Calculated properties

reaction Mo((CH3)3CN)2(C2H5)Cl* → Mo((CH3)3CN)2Cl* + C2H5* on Mo(110) | harmonic transition-state theory on r2SCAN+rVV10//rev-vdW-DF2 (remark: the same calculation in rev-vdW-DF2 missed its lab check on barriers; an earlier saddle may be higher) | log10 of the backward rate constant in s⁻¹ (300 °C, per site at unit coverages) 6.2